Simulation summary

C on O's site in monoclinic HfO2 [P21/c] (on the O site with 3 Hf neighbours at a mean 2.08 Å, net spin 0 μB at charge +4 and 1 μB at charge +3, in a metastable form at charge +4) was studied in HSE06 (remark: it has rearranged away from the named sites; such energies were too low in their lab check), where its photon energy of vertical emission on electron capture at charge +4, if radiative equals 1.96 eV and its Franck-Condon photoionization energy for electron release from charge +3 equals 4.68 eV.
Rh replacing Si in beta-Si3N4 [No. 176] (M_tot = 0 μ_B at q = -3, M_tot = 1 μ_B at q = -4) was studied in HSE06 (remark: one charge is never the lowest (negative U); the spin is unsure; an unsure charge correction; such energies were too low in their lab check), where its photon energy of vertical emission on electron capture at charge -3, if radiative equals 0.16 eV, its Franck-Condon photoionization energy for electron release from charge -4 equals 2.19 eV, its vertical luminescence energy for valence-band hole capture, initial defect charge -4 equals 3.58 eV and its vertical absorption energy for exciting a valence band electron to the defect at charge -3 equals 5.61 eV.
A Sc interstitial in diamond cubic Si [No. 227] (M_tot = 2 μ_B at q = +1, M_tot = 3 μ_B at q = 0) was studied in r2SCAN (remark: the spin is unsure; such energies were too low in their lab check), where its photon energy of vertical emission on electron capture at charge +1, if radiative equals 0.14 eV, its Franck-Condon photoionization energy for electron release from charge 0 equals 0.23 eV, its vertical luminescence energy for valence-band hole capture, initial defect charge 0 equals 0.55 eV and its vertical absorption energy for exciting a valence band electron to the defect at charge +1 equals 0.64 eV.
Within r2SCAN, As replacing Si in quartz (SiO2) [No. 154] (M_tot = 1 μ_B at q = 0, M_tot = 0 μ_B at q = -1) (remark: one charge is never the lowest (negative U); such energies were too low in their lab check) is found to have a photon energy of vertical emission on electron capture at charge 0, if radiative of 1.39 eV, a Franck-Condon photoionization energy for electron release from charge -1 of 4.61 eV, a vertical luminescence energy for valence-band hole capture, initial defect charge -1 of 2.00 eV and a vertical absorption energy for exciting a valence band electron to the defect at charge 0 of 5.21 eV.
Rh replacing Zr in m-ZrO2 (M_tot = 2 μ_B at q = +1, M_tot = 1 μ_B at q = 0) was studied in DD-r²SCAN (remark: such values missed their lab check), where its photon energy of vertical emission on electron capture at charge +1, if radiative equals 3.75 eV and its Franck-Condon photoionization energy for electron release from charge 0 equals 5.45 eV.
Within r2SCAN, K replacing Ga in wurtzite GaN [No. 186] (M_tot = 1 μ_B at q = +1, M_tot = 2 μ_B at q = 0) (remark: the spin is unsure; may be a broken-symmetry spin state; such energies were too low in their lab check) is found to have a photon energy of vertical emission on electron capture at charge +1, if radiative of 1.77 eV and a vertical absorption energy for exciting a valence band electron to the defect at charge +1 of 0.60 eV.
Within HISS, Cu replacing Si in 4H-SiC [No. 186] (Si_h site, net magnetic moment 2 μB when the charge is +1 and 3 μB when it is 0) (remark: the spin is unsure; such values missed their lab check) is found to have a photon energy of vertical emission on electron capture at charge +1, if radiative of 3.28 eV and a vertical absorption energy for exciting a valence band electron to the defect at charge +1 of 0.40 eV.